crystal & symmetry & case & functional & remark & result \\
\hline
Hf5TiN6 & R32, #155 & neutral B_i center, 48-atom cell, from the pure elements & vdW-DF2 & doubtful: it includes the strain energy of another functional's geometry & formation enthalpy 5.20 eV \\
In7P4Sb3 & P1 & - & HSE06 & - & calculated largest eigenvalue gap in the neighborhood of the Fermi level 0.401 eV; calculated energy gap between occupied and unoccupied states 0.401 eV \\
BeHgS2 & Pmn21, #31 & (100) slab, 7.4 Å film & PBEsol & - & calculated VBM–CBM gap 2.02 eV \\
kieserite-type H2MnSeO5 & - & neutral Mn_Se center, 36-atom cell & TASK & not the ground state & total spin magnetic moment of the cell 21 Bohr magnetons; largest local spin magnetic moment μ_spin 4.556 Bohr magnetons \\
Ta2NbW3 & Cmmm, #65 & - & r²SCAN+D3(BJ) & doubtful: it includes the strain energy of another functional's geometry & formation enthalpy -0.08 eV/atom \\
Zr6C5O & C2/m, #12 & N_C center (site 1 of 3), 1 in 20 & PBEsol & - & electronic density of states near the Fermi level (within about 0.4 eV) 0.231 states/eV per atom \\
Ga5Al7 & C2/m, #12 & (100) slab, 13.1 Å film & HSE06 & doubtful: it includes the strain energy of another functional's geometry & specific surface energy 0.67 J/m² \\
W2CoNi & C2/m, #12 & (010) slab, 4.2 Å film & PBEsol & - & work function φ 4.20 eV \\